DFT results

* ordered VSSe0.5Te0.5, two-dimensional structure: PET-OMat-S (machine-learned potential) formation energy -0.7 eV per atom